First-principles data

TiFe₃Co₂ [Cmmm] was studied in PET-OMat-S (machine-learned potential), where its bulk modulus equals 159 GPa.
Within DFT (PBEsol), silver(I) tellurite [C2/m] (-2% uniaxial strain along [100]) is found to have a mean electron effective mass of 1.08 m_e.